DFT results

| compound | symmetry | method | lightness (L*) | color coordinate a* | CIE 1976 b* coordinate | chroma (C*ab) |
|---|---|---|---|---|---|---|
| ScFeBC | P4/nmm, no. 129 | r2SCAN meta-GGA | 74 | 1 | 0.00 | 1 |
| Au8In2Sn | Immm, no. 71 | r2SCAN meta-GGA | 88 | -1 | 5 | 5 |
| Ti2Nb6Pt | C2/m, no. 12 | r2SCAN meta-GGA | 84 | 0.00 | 6 | 6 |
| AgAu7In2Sb2 | C2/m, no. 12 | r2SCAN meta-GGA | 91 | -1 | 6 | 6 |
| La6NSe3S2 | C2/m | r2SCAN+rVV10 | 46 | 30 | 1 | 30 |
| NiRh2Zn3 | P-3m1, no. 164 | r2SCAN meta-GGA | 80 | 0.00 | 3 | 3 |
| SrCaLa2S4 | P2/m, no. 10 | r2SCAN+rVV10 | 41 | -7 | 9 | 12 |
| SrAu4Sn | F-43m | r2SCAN meta-GGA | 82 | -7 | 9 | 11 |